Calculated properties

IrAgCuAl in F-43m, No. 216 | r²SCAN+rVV10 | heat of formation -0.21 eV atom⁻¹
Ag2Cu4AsPS8 in Pm, No. 6 | MACE-MPA-0 (machine-learned potential) | heat of formation -0.21 eV atom⁻¹
MgHgO2 in P63/mmc, No. 194 | LAK | heat of formation -1.64 eV atom⁻¹
BeCd3Se4 in I-42m, No. 121 | r2SCAN meta-GGA | heat of formation -0.78 eV atom⁻¹
ScNi2Pb in Fm-3m, No. 225 | rMS-RPBEl | heat of formation -0.30 eV atom⁻¹
BeZn4S4Te in R3m, No. 160 | r2SCAN meta-GGA | heat of formation -0.85 eV atom⁻¹
SrZn2Ge2 in C2/m, No. 12 | MACE-MPA-0 (machine-learned potential) (remark: doubtful) | heat of formation -0.38 eV atom⁻¹
AuCu2Zn in I-4m2, No. 119 | MACE-MPA-0 (machine-learned potential) | heat of formation -0.12 eV atom⁻¹
Zn6HgSe3Te4 in R3m, No. 160 | DFT (PBEsol) | heat of formation -0.43 eV atom⁻¹
HfTi2S6 in P-31m | HSE06+D3(BJ) | heat of formation -1.67 eV atom⁻¹
Sr2Al7GaS14 in P1 | DFT (PBEsol) | heat of formation -1.23 eV atom⁻¹
In2Al2PAs3 in P3m1, No. 156 | DFT (PBEsol) | heat of formation -0.30 eV atom⁻¹
AuAl6Si2 in P-62m | DFT (PBEsol) | heat of formation -0.07 eV atom⁻¹
SrCuGa in P4/nmm, No. 129 | HSE06 hybrid DFT | heat of formation -0.28 eV atom⁻¹
ZrRhPtAu in Pmmm, No. 47 | DFT (PBEsol) | heat of formation -0.81 eV atom⁻¹
stannite-type CCoTS | DFT (PBEsol) (remark: not the ground state) | heat of formation -0.34 eV atom⁻¹
RuCoAl in Cmcm, No. 63 | r²SCAN+rVV10 | heat of formation -0.24 eV atom⁻¹
RuPdSi in F-43m, No. 216 | RPA@r²SCAN | heat of formation -0.35 eV atom⁻¹
Ti3ZnCo2 in P4/mmm, No. 123 | PET-OMat-S (machine-learned potential) | heat of formation -0.32 eV atom⁻¹
Si4Ge3Sn in Pm, No. 6 | r²SCAN+SOC | heat of formation 0.08 eV atom⁻¹
In2AlSb3 in P3m1, No. 156 | DFT (PBEsol) | heat of formation -0.07 eV atom⁻¹
Ti4Ru4C3N in I4mm, No. 107 | r2SCAN meta-GGA | heat of formation -0.76 eV atom⁻¹
Cd2TiSe2S2 in Fmm2, No. 42 | WC (remark: doubtful: it includes the strain energy of another functional's geometry) | heat of formation -0.72 eV atom⁻¹
Ba2TiSnS6 in Fm-3m, No. 225 | mBEEF | heat of formation -1.41 eV atom⁻¹